Computed values

| compound | space group | case | theory | remark | result |
|---|---|---|---|---|---|
| Mo4O11 | P21/c | - | rev-vdW-DF2 | not checked against measurements; has imaginary modes; its phonons are doubtful | harmonic-phonon reaction enthalpy for formation from solid Mo and O$_{2}$ gas (298 K, 1 bar) -2.071 eV atom⁻¹ |
| non-crystalline SiO$_{2}$ | - | one CO molecule, lowest-energy solute site in one amorphous cell, centred 3.2 Å from the nearest atom of the solute-free host, minimum solute–host separation r(C–O) = 3.10 Å | r2SCAN on r2SCAN+rVV10 geometries | not checked against measurements; a learned potential made the glass | E(host + dissolved gas) − E(host) − E(free gas) -0.14 eV |
| a parallel bilayer of WSe2 with its upper layer shifted 5/12 of the cell's long diagonal from AbA AbA stacking | - | at +2% biaxial strain, sites lettered from the bottom, anions in capitals, AbA BcB is at 1/3 | r2SCAN+rVV10 | not checked against measurements | relative stacking energy (AbA BcB set to zero) 8.96 meV per unit cell; interlayer spacing d (between the facing atomic planes) 3.311 Å; out-of-plane potential difference (top minus bottom, in vacuum) -34.9 mV |
| OH-terminated amorphous TiO$_{2}$ (4.1 OH nm⁻²) | - | reaction O-H* + Hf(NMe2)4 → O-Hf(NMe2)3* + HNMe2 (Hf(NMe2)4 = tetrakis(dimethylamido)hafnium) at a full inhibitor layer of 3-hexyne (bound by hexyne + H* → C6H11*; 2.7 per nm²), supercell area 1.46 nm², p$_{gas}$ = 10 Pa | transition-state theory on r2SCAN+rVV10 | not checked against measurements; an unconfirmed saddle; one patch of a glass that a learned potential made; with estimated vibrations | log10(r$_{net}$ / s⁻¹) per site at 150 °C, competing reactions neglected -8.7; log10(r$_{net}$ / s⁻¹) per site at 250 °C, competing reactions neglected -8.3; log10(r$_{net}$ / s⁻¹) per site at 350 °C, competing reactions neglected -8.0 |
| hydroxylated monoclinic HfO2(-111), with 2.3 terminal OH and 2.3 bridging OH per nm² | - | reaction O-H* + (O)2Hf(C5H5)(NMe2)* → (O)3Hf(C5H5)* + HNMe2 (later ligand exchange; following O-H* + HfCp(NMe2)3 → O-Hf(C5H5)(NMe2)2* + HNMe2 and then O-H* + O-Hf(C5H5)(NMe2)2* → (O)2Hf(C5H5)(NMe2)* + HNMe2; the grafted Hf is bonded to three O of the surface), 1.31 nm² cell | ωB97M-V//r2SCAN+rVV10 | r2SCAN+rVV10 missed its lab check on barriers | forward reaction barrier, E$_{a}$,fwd 1.52 eV; E$_{a}$,rev (from adsorbed products) 1.33 eV; overall energy barrier including desorption (largest rise from any state to a later one) 1.62 eV |
| H-covered Cu(111) at a coverage of 9.1 H atoms/nm², starting from the clean surface | - | reaction H(g) → H(surface), cell area 0.66 nm² | RPBE//r2SCAN+rVV10 | r2SCAN+rVV10 missed its lab check | mean energy of reaction for building up this coverage from zero -2.36 eV |
| zincblende gallium monophosphide | F$\bar{4}$3m, No. 216 | point defect Ta$_{\mathrm{Ga}}$, Δμ$_{i}$ = 0 for all elements, relative to the elemental phases | HSE06 | a hybrid suits this metal reservoir poorly; not checked against measurements | midgap formation energy 2.05 eV; defect charge state q (E$_{F}$ at midgap) 0.00 e; defect formation energy at the valence band maximum (q = +2) 0.97 eV; defect formation energy at the valence band maximum (q = +1) 1.24 eV; defect formation energy at the valence band maximum (q = 0) 2.05 eV; defect formation energy at the valence band maximum (q = -1) 4.14 eV |
| non-crystalline In–Ga–Zn oxide with [In]:[Ga]:[Zn] = 1:3:2 | - | Ga atom (bonded to 5 O at 1.85 to 2.07 Å), undefected host, quenched structure no. 7 | r2SCAN with semicore states | such values missed their lab check; a learned potential made the glass | nuclear quadrupole coupling constant C_Q of ⁷¹Ga -5.6 MHz |